Computed values

Ga2Se3S2 (Cm)
functional: PET-MAD-S 1.6 (machine-learned potential)
average volume per atom: 24 Å^3/atom